* Hf3Y2BaTe3 [I4/mmm, #139]: r2SCAN meta-GGA formation energy -1.0 eV per atom
* Zr20Pd3Ge9 [P63/mcm]: r2SCAN meta-GGA formation energy -0.8 eV per atom
* GaTiSc2 [P-3m1, #164]: r2SCAN meta-GGA formation energy -0.4 eV per atom
* VTi3C3N [Pm-3m, #221]: r2SCAN meta-GGA formation energy -1.1 eV per atom
* Bi7Te5 [P-3m1, #164]: r²SCAN+rVV10 formation energy -0.2 eV per atom
* Sr3NaGeSe3 [I-43m, #217]: r²SCANh formation energy -1.8 eV per atom
* Al4WSi2 [Cmcm, #63]: GGA-PBEsol formation energy 0.0 eV per atom
* Ti2AlB6 [P6/mmm]: r2SCAN meta-GGA formation energy -0.7 eV per atom
* Ta2S [P4/nmm, #129]: vdW-DF3-opt2 formation energy -0.6 eV per atom
* SnCa2AsS6O24 [R3, #146]: r²SCANh formation energy -1.7 eV per atom
* YCa2NaO4 [I41/amd, #141]: r2SCAN meta-GGA formation energy -3.1 eV per atom
* Ni16CdGe15 [Pm]: r2SCAN meta-GGA formation energy -0.2 eV per atom
* In6Ag2Ni [P-3m1, #164]: r2SCAN meta-GGA formation energy -0.1 eV per atom
* Mn7Y8LuO24 [P-1, #2]: r²SCAN+U formation energy -3.1 eV per atom
* InPdNiAc2 [Pmc21, #26]: r2SCAN meta-GGA formation energy -0.6 eV per atom
* Al3Ga5PdO14 [R3, #146]: r2SCAN meta-GGA formation energy -2.2 eV per atom